Simulation summary

Task: estimate the optB86b-vdW result for monoclinic MnI<sub>2</sub> (manganese iodide) [C2/m, no. 12].
Answer: net spin moment 0.00 Bohr magnetons per atom

Q: What does PBEsol+SOC give for orthorhombic intermetallic Fe<sub>5</sub>Pt<sub>4</sub>Pd [Pmmm, no. 47]?
A: The net spin moment is 1.59 Bohr magnetons per atom.